When kesterite Cu2ZnSiS4 (temperature: 600, bands: hse06, doping: 21) is calculated with Boltzmann transport with scattering in proportion to the density of states (r2SCAN's bands fitted to HSE06's, with spin-orbit coupling), the Seebeck coefficient at 600 K and a hole concentration of 10²¹ cm⁻³ with a scattering rate proportional to the density of states is 129 μV/K.